ordered BaSe$_{0.8}$Te$_{0.2}$ in Immm, #71 was studied in PET-OMAD-S (machine-learned potential), where its lowest Γ-point phonon frequency excluding acoustic modes (imaginary reported as negative) equals 41.14 cm-1.

Within PET-OMat-S (machine-learned potential), Pt2PdNi3 in P3m1 is found to have a lowest Γ-point phonon frequency excluding acoustic modes (imaginary reported as negative) of 44.77 cm-1.

SrPb$_2$F$_6$ in Immm, #71 was studied in SevenNet-l3i5+D3(BJ) (machine-learned potential), where its lowest Γ-point phonon frequency excluding acoustic modes (imaginary reported as negative) equals 55.54 cm-1.

Within PBEsol, Co$_2$NiCu in P3m1, #156 is found to have a lowest Γ-point phonon frequency excluding acoustic modes (imaginary reported as negative) of 95.33 cm-1.

ScCo2ZnGe2 in P-3m1 was studied in PBEsol, where its lowest Γ-point phonon frequency excluding acoustic modes (imaginary reported as negative) equals 134.2 cm-1.

Within PBEsol, ordered InP$_{0.5}$Sb$_{0.5}$ in P$\bar{3}$m1, #164 is found to have a lowest Γ-point phonon frequency excluding acoustic modes (imaginary reported as negative) of 30.68 cm-1.

Within PBEsol, Mg$_4$Ag$_5$Bi in P4/mmm, #123 is found to have a lowest Γ-point phonon frequency excluding acoustic modes (imaginary reported as negative) of 39.13 cm-1.

Within PBEsol, YPd$_2$ZnGa$_2$ in P$\bar{3}$m1, #164 is found to have a lowest Γ-point phonon frequency excluding acoustic modes (imaginary reported as negative) of 80.97 cm-1.

ThPtIn in P$\bar{6}$2m, #189 was studied in PBEsol, where its lowest Γ-point phonon frequency excluding acoustic modes (imaginary reported as negative) equals 75.77 cm-1.

Within PBEsol, Mn$_5$Si in P4/mmm, #123 is found to have a lowest Γ-point phonon frequency excluding acoustic modes (imaginary reported as negative) of 155.1 cm-1.

Within PBEsol, Zr$_6$PtPd in I4/mmm, #139 is found to have a lowest Γ-point phonon frequency excluding acoustic modes (imaginary reported as negative) of 64.32 cm-1.

Within EAM (force field), Co$_2$PdNi$_4$ in R$\bar{3}$m, #166 is found to have a lowest Γ-point phonon frequency excluding acoustic modes (imaginary reported as negative) of 53.71 cm-1.